{"compound": "wurtzite AlN", "system": "O–Ti complex (O_N–Ti_Al), charge +1, spin 1/2, about Cs symmetry, nucleus: Al with 3 N at 1.85 to 1.88 Å and 1 O at 1.93 Å, 3.08 Å from the atom with the most spin", "method": "DD-PBE0 on HSE06 geometries", "e²qQ/h of ²⁷Al [MHz]": 15.1, "integrated spin magnetization in the atom's Voronoi volume [electrons]": 0.003}
{"compound": "α-Al2O3", "space_group": "R-3c, rhombohedral", "system": "Mg–N complex (Mg_Al–N_O), charge +3, spin 1/2, about C1 symmetry, nucleus: Al with 6 O at 1.84 to 1.97 Å, 2.73 Å from the atom with the most spin", "method": "DD-PBE0 on HSE06 geometries", "e²qQ/h of ²⁷Al [MHz]": 3.31, "integrated spin magnetization in the atom's Voronoi volume [electrons]": 0.007}